CCSD(T)//ωB97X-D3(BJ) run on the gas-phase dissociative ionization e⁻ + AlCl(NEtMe) → Al(NEtMe)⁺ + Cl + 2 e⁻ (remark: not checked against measurements) finished: thermochemical threshold Eth(0 K) = 11.11 eV
B2GP-PLYP-D3(BJ)//ωB97X-D3(BJ) run on gas-phase dissociative electron attachment e⁻ + SiI(NMe2) → SiI⁻ + NMe2 (remark: not checked against measurements) finished: thermochemical threshold Eth(0 K) = 2.49 eV
r2SCAN on HSE06 geometries run on monoclinic HfO2 (space group P21/c), Cr on Hf's site, charge -2, spin 2, about C1 symmetry, nucleus: O with 3 Hf at 2.05 to 2.13 Å, 3.31 Å from the atom with the most spin finished: integrated spin magnetization in the atom's Voronoi volume = 0.016 electrons
DFT-r2SCAN run on low-density amorphous InGaZnO₄ (5.53 g/cm³), O atom (neighbours In at 2.03 Å (which has 6 O), In at 2.04 Å (5 O), In at 2.07 Å (5 O); 2.66 Å from the defect) at interstitial H (charge -1; as H on metal; nearest metals In at 1.8 Å, In at 2.1 Å, Zn at 2.9 Å, In at 3.4 Å and In at 3.5 Å) (remark: such values missed their lab check; a learned potential made the glass; usually not the lowest form at this charge) finished: ¹⁷O quadrupolar coupling constant C_Q = 5.09 MHz, quadrupolar asymmetry parameter ηQ = 0.37
TASK on r2SCAN+rVV10 geometries run on As-doped 2H-MoS₂ (P63/mmc) with 2.08% of S sites substituted (7.7×10²⁰ cm⁻³), periodically doped bulk layered solid, neutral dopants, cell held at the pristine r2SCAN+rVV10 size and shape, no spin-orbit interaction (remark: the same calculation in HSE06 missed its lab check) finished: m*_opt (holes) = 0.851 m0, ωp (unscreened) = 1.12 eV
rev-vdW-DF2 run on reaction CH3CH2CH2CH3* → CH3CH2CH2CH2* + H* on Si-terminated ZrSi2(021) (axes c < a < b) (remark: the barrier may be too low, as DFT didn't follow the whole path) finished: breaking C-H bond distance at the TS = 1.76 Å, absolute value of the transition-state imaginary frequency, frozen slab = 236 cm^-1, Q_ads^TS (Bader, net) = -0.82 e, ZPE correction to the forward barrier = -0.16 eV
PBE0-D3(BJ)//ωB97X-D3(BJ) run on gas-phase dissociative ionization e⁻ + ZnCl2(OMe2) → ZnCl2 + Me2O⁺ + 2 e⁻ (remark: not checked against measurements) finished: thermochemical threshold Eth(0 K) = 10.28 eV
LDA on r2SCAN+rVV10 geometries run on freestanding (011̄2)-oriented α-Al₂O₃ (corundum structure, R3̄c) film 10 cation layers thick, indexed with a = 4.8 Å, b = 4.8 Å, c = 13.0 Å, no adsorbates (remark: not checked against measurements) finished: E_surf (mean of both faces) = 2.03 J/m2, energy relative to the bulk α (corundum, R-3c) phase = 308.3 meV per cation, absolute value of the vacuum-level discontinuity across the film = 0.00 eV